First-principles data

Pmn21 Cu2HgSiS4(110) on Pnma SrIn2O4(001) by r2SCAN+rVV10 → work of separation 0.771 J/m², shortest distance across 1.85 Å, interface dipole 0.669 eV
I41/amd Mg2NF(001) on Pm-3m SrTiO3(100) by r2SCAN+rVV10 → work of separation 1.66 J/m², shortest distance across 1.80 Å, interface dipole 0.262 eV
body-centered cubic Li(100) on top of orthorhombic perovskite SrNbO3(010) by r2SCAN+rVV10 → work of separation 1.27 J/m², shortest distance across 1.92 Å, contact potential 0.843 eV
tetragonal Zr2Ni(101) on top of cubic PbSe(110) by r2SCAN+rVV10 (remark: this method failed a lab check: work of separation) → work of separation 2.53 J/m²
cubic IrP3(110) on top of cubic Si(100), fit 3 by r2SCAN+rVV10 → work of separation 2.58 J/m², shortest distance across 2.21 Å, interface dipole -0.212 eV
hexagonal Ru(10-10) on top of cubic GaP(100) by r2SCAN+rVV10 (remark: this method failed a lab check: work of separation) → work of separation 3.43 J/m²
face-centered cubic Pt(111) on top of Mn5Si3-type Y5Si3(0001) by r2SCAN+rVV10 → work of separation 4.70 J/m², shortest distance across 2.20 Å, contact potential 3.38 eV
cubic LaAlO3(110) on top of tetragonal CuInS2(110) by r2SCAN+rVV10 → work of separation 1.36 J/m², shortest distance across 2.24 Å, interface dipole -0.998 eV
bcc Cr(100) on top of cubic BaNbO3(100) by r2SCAN+rVV10 → work of separation 3.80 J/m², shortest distance across 1.96 Å, contact potential 1.33 eV
hexagonal CuScO2(11-22) on top of cubic Si(110), fit 4 by r2SCAN+rVV10 → work of separation 2.02 J/m², shortest distance across 1.68 Å, interface dipole -0.950 eV
cubic RuS2(100) on top of cubic NaCl(100) by r2SCAN+rVV10 → work of separation 0.628 J/m², shortest distance across 2.68 Å, interface dipole 1.44 eV
cubic LuRh2(100) on top of rhombohedral LiPb(11-20) by r2SCAN+rVV10 → work of separation 2.25 J/m², shortest distance across 2.58 Å, contact potential 0.592 eV